| Formula | Space group | Case | Theory | Remark | Result |
|---|---|---|---|---|---|
| 4H-SiC | P63mc, hexagonal | mercury at the silicon position, 4H polytype, charge -1, spin 1/2, on the hexagonal site of Si, about C1 symmetry, nucleus: Si with 4 C at 1.84 to 1.90 Å, 1.84 Å from the atom with the most spin, mean of 2 alike | r²SCAN on HSE06 geometries | - | spin density integrated over the atom's Voronoi cell 0.001 electrons |
| monoclinic HfO2 | P21/c | Ca on Hf's site next to interstitial H, charge 0, spin 1/2, about C1 symmetry, nucleus: Hf with 7 O at 2.04 to 2.24 Å, 3.45 Å from the atom with the most spin, mean of 2 alike | r²SCAN on HSE06 geometries | this charge is never the stable one | spin density integrated over the atom's Voronoi cell -0.004 electrons |
| Si | - | substitutional tellurium impurity next to fluorine in an interstitial position, charge 0, spin 1/2, about C3v symmetry, nucleus: Si with 3 Si at 2.34 Å and 1 Te at 2.61 Å, with the most spin, mean of 3 alike | DD-PBE0 on HSE06 geometries | the cell is far too small for this state; sensitive to the k-mesh | spin density integrated over the atom's Voronoi cell 0.060 electrons |
| hafnon (HfSiO4) | - | lanthanum at the hafnium position next to lanthanum at the hafnium position, charge -1, spin 1/2, about C2h symmetry, nucleus: La with 8 O at 2.27 to 2.50 Å, part of the defect, 2.33 Å from the atom with the most spin, mean of 2 alike | DD-PBE0 on HSE06 geometries | - | spin density integrated over the atom's Voronoi cell 0.011 electrons |
| HfZrO4 | Pc, monoclinic | aluminum at the hafnium position next to titanium at the hafnium position, polar orthorhombic phase, Hf and Zr in alternate (001) planes, charge -2, spin 1/2, about C1 symmetry, nucleus: Ti with 6 O at 1.98 to 2.19 Å, part of the defect and with the most spin | hybrid DFT (HSE06) | - | spin density integrated over the atom's Voronoi cell 0.902 electrons; PAW-sphere s spin population of the atom 0.006 electrons; atomic p spin population ρp (PAW sphere) 0.006 electrons; Nd↑ − Nd↓ in the atom's PAW sphere 0.869 electrons |
| zinc-blende GaP | F-43m | Nb on Ga's site, charge +1, spin 1/2, about D2d symmetry, nucleus: Ga with 4 P at 2.35 to 2.41 Å, 3.88 Å from the atom with the most spin, mean of 4 alike | hybrid DFT (HSE06) | - | spin density integrated over the atom's Voronoi cell -0.001 electrons; atomic p spin population ρp (PAW sphere) -0.002 electrons; Nd↑ − Nd↓ in the atom's PAW sphere -0.001 electrons |
| monoclinic Ga2O3 | - | nitrogen at the oxygen position next to sulfur at the oxygen position, charge 0, spin 1/2, on the O site with 3 Ga at a mean 1.91 Å and the O site with 3 Ga at a mean 1.87 Å, about C1 symmetry, nucleus: S with 3 Ga at 2.19 to 2.28 Å, part of the defect, 3.21 Å from the atom with the most spin | DD-PBE0 on HSE06 geometries | this charge is never the stable one | spin density integrated over the atom's Voronoi cell 0.022 electrons |
| alpha-quartz SiO2 | - | gallium at the silicon position next to phosphorus at the silicon position, charge +1, spin 1/2, about C1 symmetry, nucleus: Ga with 4 O at 1.75 to 1.92 Å, part of the defect, 1.92 Å from the atom with the most spin | r²SCAN on HSE06 geometries | HSE06, which gave the structure, may spread the hole too far | spin density integrated over the atom's Voronoi cell -0.009 electrons |
| antiferrodistortive SrTiO3 | - | rhodium at the titanium position, charge 0, spin 1/2, about C1 symmetry, nucleus: Rh with 6 O at 1.93 to 2.01 Å, part of the defect and with the most spin | DD-PBE0 on HSE06 geometries | some of the distortion may be the host's own | spin density integrated over the atom's Voronoi cell 0.632 electrons |
| zinc-blende InP | F-43m | Si on In's site next to a vacancy of In, charge -1, spin 1/2, about C1 symmetry, nucleus: In with 4 P at 2.55 to 2.57 Å, 2.56 Å from the atom with the most spin | r²SCAN on HSE06 geometries | - | spin density integrated over the atom's Voronoi cell 0.002 electrons |
| monoclinic ZrO2 | P21/c | Pd on Zr's site, charge +2, spin 1, about C1 symmetry, nucleus: Pd with 6 O at 1.94 to 2.10 Å, part of the defect, 1.99 Å from the atom with the most spin | r²SCAN on HSE06 geometries | a lower, rearranged state exists | spin density integrated over the atom's Voronoi cell 0.118 electrons |
| α-Al2O3 | - | cobalt at the aluminum position, charge -2, spin 1, about C3 symmetry, nucleus: Co with 6 O at 2.04 to 2.18 Å, part of the defect and with the most spin | r²SCAN on HSE06 geometries | - | spin density integrated over the atom's Voronoi cell 1.861 electrons |
| InGaZnO4 | P2/m, monoclinic | nitrogen at the oxygen position next to nitrogen at the oxygen position, Ga and Zn ordered in rows, charge +1, spin 1/2, on the O site with 2 Ga and 2 Zn at a mean 1.99 Å and the O site with 2 Ga and 2 Zn at a mean 1.99 Å, about C2h symmetry, nucleus: Ga with 5 O at 1.88 to 2.16 Å, 3.55 Å from the atom with the most spin, mean of 4 alike | DD-PBE0 on HSE06 geometries | - | spin density integrated over the atom's Voronoi cell 0.000 electrons |
| β-Si3N4 | P63/m | interstitial Rh, charge +1, spin 1, about S6 symmetry, nucleus: Rh with 6 N at 2.46 Å and 6 Si at 2.81 Å, part of the defect and with the most spin | r²SCAN on HSE06 geometries | - | spin density integrated over the atom's Voronoi cell 1.599 electrons |
| rutile (TiO2) | - | magnesium at the titanium position next to the oxygen vacancy, charge -1, spin 1/2, about C1 symmetry, nucleus: Ti with 6 O at 1.91 to 2.03 Å, 3.53 Å from the atom with the most spin, mean of 2 alike | r²SCAN on HSE06 geometries | - | spin density integrated over the atom's Voronoi cell 0.026 electrons |
| hexagonal La2O3 | P-3m1, trigonal | silicon at the lanthanum position next to zirconium at the lanthanum position, charge +1, spin 1/2, about Cs symmetry, nucleus: Zr with 5 O at 2.04 to 2.45 Å and 1 Si at 3.09 Å, part of the defect and with the most spin | PBEsol on HSE06 geometries | this charge is never the stable one | spin density integrated over the atom's Voronoi cell 0.444 electrons |
| ZnO | - | palladium at the zinc position, charge +2, spin 1, about C3v symmetry, nucleus: Pd with 5 O at 1.99 to 2.01 Å, part of the defect and with the most spin | PBEsol on HSE06 geometries | - | spin density integrated over the atom's Voronoi cell 0.811 electrons |
| rutile GeO2 | - | yttrium at the germanium position, charge 0, spin 1/2, about Cs symmetry, nucleus: Y with 8 O at 2.05 to 3.02 Å, part of the defect, 2.3 Å from the atom with the most spin | PBEsol on HSE06 geometries | - | spin density integrated over the atom's Voronoi cell -0.004 electrons |
| C | Fd-3m, cubic | beryllium-vacancy complex, charge -2, spin 1, about C3v symmetry, nucleus: C with 3 C at 1.51 to 1.53 Å and 1 Be at 1.73 Å, 2.96 Å from the atom with the most spin, mean of 3 alike | r²SCAN on HSE06 geometries | - | spin density integrated over the atom's Voronoi cell 0.055 electrons |
| GaN | - | tin at the gallium position next to the nitrogen vacancy, charge +1, spin 1/2, about C1 symmetry, nucleus: Sn with 3 N at 2.10 to 2.13 Å, part of the defect, 3.04 Å from the atom with the most spin | PBEsol on HSE06 geometries | - | spin density integrated over the atom's Voronoi cell 0.120 electrons |
| diamond-cubic Ge | Fd-3m | Ag on Ge's site, at the measured lattice, charge -2, spin 1/2, about Cs symmetry, nucleus: Ge with 4 Ge at 2.44 to 2.46 Å, 2.44 Å from the atom with the most spin, mean of 2 alike | hybrid DFT (HSE06) | probably depends on the cell's size; sensitive to the k-mesh | spin density integrated over the atom's Voronoi cell 0.031 electrons; PAW-sphere s spin population of the atom 0.002 electrons; atomic p spin population ρp (PAW sphere) 0.011 electrons; Nd↑ − Nd↓ in the atom's PAW sphere 0.003 electrons |
| bixbyite In2O3 | Ia-3, cubic | molybdenum at the indium position next to silicon at the indium position, charge +2, spin 1, on the In site with 6 O at a mean 2.19 Å and the In site with 6 O at a mean 2.19 Å, about C1 symmetry, nucleus: Mo with 6 O at 1.92 to 2.27 Å, part of the defect and with the most spin | hybrid DFT (HSE06) | - | spin density integrated over the atom's Voronoi cell 1.611 electrons; PAW-sphere s spin population of the atom 0.007 electrons; atomic p spin population ρp (PAW sphere) -0.001 electrons; Nd↑ − Nd↓ in the atom's PAW sphere 1.466 electrons; f-projected spin magnetization within the atom's PAW sphere 0.002 electrons |
| zinc-blende GaAs | F-43m | O on As's site next to Se on As's site, charge +1, spin 1/2, about Cs symmetry, nucleus: As with 4 Ga at 2.45 to 2.47 Å, 10.24 Å from the atom with the most spin | hybrid DFT (HSE06) | this charge is never the stable one | spin density integrated over the atom's Voronoi cell 0.004 electrons; atomic p spin population ρp (PAW sphere) 0.002 electrons |